Computed values

Formula; Space group; System; Functional; Result
sillenite Bi₁₂BO₂₀; -; -; DFT-r2SCAN; calculated electronic band gap 0.00 eV
B₃₇N₃₅; P3m1; (0001) surface plane; DFT-r2SCAN; surface energy γ 0.06 J m-2
GdZn₂RuN₁₆H₃₂Cl₈; P2/m; -; r²SCAN+rVV10; ΔHf -0.48 eV per atom
Al₃Te₂S; Cm; -; HSEsol; calculated electronic band gap 1.95 eV
Ti₄Sn₁₁TeO₃₂; Fmmm; -; r²SCANh; calculated electronic band gap 2.09 eV
MgNi2Si2; P-3m1; -; DFT-HSE06; mean atomic volume 13.2 Å3/atom
ScSCl; Pmmn; Mg_Sc; the study of a defect (r²SCAN+rVV10, against HSE06's band edges); mid-gap defect formation energy in the most favourable chemical-potential limit 0.53 eV
Pb2RhTaO6; Fm-3m; (100) surface; DFT-r2SCAN; surface energy γ 1.11 J m-2
Pd2PtSe; Cmcm; -; DFT-r2SCAN; "crystallographic density Dx 11.83 g/cm³; energy above the convex hull of competing phases 76 meV/atom; cohesive energy of the solid 4.25 eV per atom; total density of states (TDOS) at EF 0.33 per eV per atom"
Mg₅InGa₆Al₃Te₂₀; C2; -; DFT-r2SCAN; ΔHf -0.64 eV per atom
GdBi₁₇Te₁₇Se₁₈S; P1; (111̄) surface plane; r²SCAN+rVV10; surface energy γ 0.40 J m-2
K₁₂Ti₁₂TeS₂₉; C2; -; r²SCANh; mean atomic volume 24.5 Å3/atom
YZnAsO; P6₃mc; -; r²SCAN+rVV10; "crystallographic density Dx 5.81 g/cm³; energy above the convex hull of competing phases 114 meV/atom; cohesive energy of the solid 4.92 eV per atom"
YZrN₂; R3̄m; -; DFT-r2SCAN; mean atomic volume 13.2 Å3/atom
double perovskite Ca₂InTaO₆; -; -; DFT-HSE06; mean atomic volume 12.5 Å3/atom
La5Sc3Ti3O18; P-1; -; DFT-r2SCAN; "crystallographic density Dx 5.57 g/cm³; energy above the convex hull of competing phases 29 meV/atom; cohesive energy of the solid 7.04 eV per atom"